First-principles data

With r²SCAN+rVV10, we obtain for HfCl4 adsorbed on a full inhibitor layer of pyridine (bound by pyridine → C5H4N* + ½ H2; 4.7 per nm²) on bare W(110) slab (1.48 nm² cell) (remark: the inhibitors move aside, over an unknown barrier) a shortest hafnium–carbon distance, from the molecule to an inhibitor of 2.33 Å, a height of the precursor Hf atom above the topmost heavy atom of the undisturbed layer of 0.9 Å and a q$_{Bader}$ of the adsorbed molecule of -0.33 e.
Calculations on HfCl4 adsorbed on a full inhibitor layer of thiophene (bound by thiophene → C4H3S* + ½ H2; 4.7 per nm²) on bare Cu(111) slab (1.48 nm² cell) with r²SCAN+rVV10 yield a shortest hafnium–carbon distance, from the molecule to an inhibitor of 2.85 Å, a height of the precursor Hf atom above the topmost heavy atom of the undisturbed layer of 2.0 Å and a q$_{Bader}$ of the adsorbed molecule of -0.08 e.